Calculated properties

| Formula | Case | Method | Remark | Fermi level above the monoclinic HfO<sub>2</sub> VBM at which charge states +1 and 0 have equal formation energy [eV] |
|---|---|---|---|---|
| V_O + H near the interface of m-HfO<sub>2</sub>(001) on amorphous SiO<sub>2</sub> | at a depth of 2.0 Å in amorphous SiO<sub>2</sub> from interface 1 | r2SCAN meta-GGA | one site in one model; one charge is only metastable; includes a wider rearrangement of the stack; the same calculation in HSE06 missed its lab check | 5.42 |